First-principles data

When monoclinic InIr₃Te₅ in P2/m is calculated with r2SCAN, the nearest neighbours (Ir–Te) is 2.58 Å and the nearest neighbours (In–Ir) is 2.74 Å. When C8H14O8 in P-1 is calculated with r2SCAN+rVV10, the bulk over shear modulus is 1.86, the longitudinal sound speed is 4.35 km/s, the transverse sound speed is 2.44 km/s, the mean sound speed is 2.71 km/s, the Debye temperature is 400 K and the minimum lattice thermal conductivity is 1.3 W/(m K). When tetragonal BaAg₂CrS₄ in I4̄2m is calculated with r2SCAN, the energy above hull is 76 meV/atom, the cohesive energy is 3.83 eV/atom and the density is 4.74 g/cm³. We ran r2SCAN+rVV10 on trigonal Fr₂NpCl₆ in P3̄m1 and found that its electron density of states mass is 15 m_e, its effective density of conduction states at 300 K is 1.4e+21 per cm³, its distance to the next conduction band of its spin is 0.00 eV, its hole density of states mass is 30 m_e, its effective density of valence states at 300 K is 4.1e+21 per cm³ and its distance to the next valence band of its spin is 0.00 eV. We ran r2SCAN+rVV10 on trigonal NaBiZnCl₆ in P3̄1c and found that its field gradient Vzz (Cl) is -9.82 ×10²¹ V/m², its field gradient's asymmetry (Cl) is 0.37, its quadrupole coupling size (Cl) is 19.4 MHz and its highest NQR line (Cl) is 9.92 MHz. When orthorhombic Sc₅As₂P₂ in Cmce is calculated with r2SCAN, the log moment slope with log volume is 4.53 and the hydrostatic bulk modulus is 91.0 GPa. When trigonal Zr₃TiC₂Se₂ in P3m1 is calculated with r2SCAN, the interband ε2 (0.5 eV) is 44, the interband ε2 (0.75 eV) is 38, the interband ε2 (1 eV) is 34, the interband ε2 (1.25 eV) is 27, the interband ε2 (1.5 eV) is 20 and the interband ε2 (2 eV) is 9.7. When hexagonal LaIrGa in P6̄2m is calculated with r2SCAN, the mean interband ε2 from 800 to 2500 nm is 39.